Calculated properties

Calculations on YAg3Sc2S6 (space group C2/m) with r2SCAN yield a bulk modulus K of 45 GPa.

With r2SCAN, we obtain for Ca4Au3 (space group R-3m) a bulk modulus K of 42 GPa.

With r2SCAN, we obtain for CaIr2O9Sr3 (space group #14) a bulk modulus K of 146 GPa.

With r2SCAN, we obtain for BiO4Sr2 (space group #55) a bulk modulus K of 100 GPa.

Calculations on MnPt2Te6 (space group #12) with r2SCAN+rVV10 yield a bulk modulus K of 36 GPa.

Calculations on Ca2CoO6Rh (space group #2) with r2SCAN+U yield a bulk modulus K of 168 GPa.

Calculations on W4Ir5Zn (space group P4/mmm) with r2SCAN yield a bulk modulus K of 319 GPa.

With r2SCAN, we obtain for AlCu4Ga3Se8 (space group #1) a bulk modulus K of 70 GPa.

With r2SCAN, we obtain for Lu2O11Te4 (space group #15) a bulk modulus K of 66 GPa.

With r2SCAN, we obtain for Co2FeGa (space group #123) a bulk modulus K of 185 GPa.

Calculations on AuLa2Sn2 (space group #12) with r2SCAN yield a bulk modulus K of 69 GPa.

With r2SCAN, we obtain for La4Sn3Y (space group #140) a bulk modulus K of 50 GPa.

With r2SCAN, we obtain for MgNiGe2 (space group Cmcm) a bulk modulus K of 94 GPa.

Calculations on Mg2PdPt9 (space group #123) with r2SCAN yield a bulk modulus K of 221 GPa.

With r2SCAN+rVV10, we obtain for Ca2GaPt (space group #160) a bulk modulus K of 32 GPa.

Calculations on RbZn(SO4)Cl (space group P21/c) with r2SCAN yield a bulk modulus K of 20 GPa.